First-principles data

When a (001) film of Fe2NiO3 (about 13 Å thick, with Cu for the outermost Fe) is calculated with PBE, the average distance from each atom to its closest neighbor is 2.057 Å, the distance between the outermost atomic planes is 11.37 Å and the first-neighbor distance from a substitutional site to the film's host atoms is 2.114 Å.

We ran PW91 on a neutral Ru interstitial in Zr4Ru2N [Fd-3m] (28-atom cell, from the pure elements) (remark: doubtful: it includes the strain energy of another functional's geometry) and found that its defect formation enthalpy ΔH_f is 4.91 eV.

We ran LDA on W substituting for Ta in AlB2-type TaB2 [P6/mmm] (1 in 8) and found that its density of electronic states g(E) within roughly 0.4 eV on either side of the Fermi level is 0.315 states/eV per atom.

When a (110)-cut slab of LuAuSn (about 7 Å thick, with zinc in place of the outermost gold) is calculated with PBE, the average distance from each atom to its closest neighbor is 2.839 Å, the distance between the outermost atomic planes is 4.932 Å and the first-neighbor distance from a substitutional site to the film's host atoms is 2.816 Å.

When Sr2HfTiO6 [No. 87] is calculated with PBE, the a-axis length is 5.670 Å, the lattice parameter c is 8.121 Å, the crystal density is 6.329 g/cm^3, the average distance from each atom to its closest neighbor is 2.123 Å and the minimum atomic pair distance r_min is 1.982 Å.

We ran PBEsol on C14 ZrAl2 [P63/mmc] and found that its crystal density is 4.632 g/cm^3, its average distance from each atom to its closest neighbor is 2.755 Å, its a-axis length is 5.254 Å, its lattice parameter c is 8.709 Å and its mean nearest-neighbour (NN) distance of aluminum for a coordination number of 6 is 2.651 Å. Experiment gives it a density of 4.561 g/cm³ (X-ray density) and a = 5.282, c = 8.748 Å (Zn2Mg type).

When HfTiO4 [No. 141] is calculated with PBE+U, the theoretical energy band gap is 3.91 eV. As measured, HfTiO4 (orthorhombic, Pbcn) has an optical gap of 3.42 eV (film, annealed, indirect allowed transition, XPS Hf:Ti 0.38:0.62, optical absorption).

When a 2D form of Mo3SSe3Te2 is calculated with revPBE (remark: doubtful), the electron affinity (EA) is 3.70 eV.